[HSEsol] Ga1 Hg3 Sr1 (I4mm): N(E) within ~0.2 eV of EF = 0.360 states/eV per atom